B at the Ir(111)/TaN(0001) coincidence interface with N-terminated WC-type TaN, one solute atom per 1.02 nm², matched at 16:13 surface cells, rotated by 13.9°, TaN strained by 2.7% and 2.7% by r2SCAN (remark: not checked against measurements; an idealized interface, with no sites tried inside the TaN; the fracture surfaces are metastable) => E_seg^FS, interstitial solute from bulk Ir to the Ir fracture surface (negative = bound) -1.99 eV